DFT results

## monoclinic lithium orthoborate (P21/c, monoclinic)
HSE06+D3 results
high-frequency relative permittivity: 2.51

## cubic gallium(III) arsenide, using the r²SCAN-relaxed structure
GGA-PBEsol results
remark: on the structure from r²SCAN
high-frequency relative permittivity: 14.4
expt.: electronic permittivity 10.6 (zincblende, 300 K)

## monoclinic double perovskite strontium yttrium niobate
HSEsol results
high-frequency relative permittivity: 4.04

## scheelite-type PbWO4 (I41/a)
RPBE results
high-frequency relative permittivity: 4.49
expt.: electronic permittivity 4.3 (single crystal, in the basal plane, 293 K, infrared reflectivity oscillator fit)